## GaN(10-10), with one NH2 on each top Ga and one H on each top N, Mo atom (bonded to 2 O and 2 Cl, and to 2 N of the surface) of intact adsorbed MoO2Cl2, coverage 1.01 per nm²
r²SCAN+rVV10 results
min. Mo-O bond distance: 1.68 Å
maximum Mo–O bond length: 1.72 Å
min. Mo-Cl bond distance: 2.32 Å
maximum Mo–Cl bond length: 2.56 Å
min. Mo-N bond length (to surface): 2.22 Å
max. Mo-N bond length (adsorbate-substrate): 2.40 Å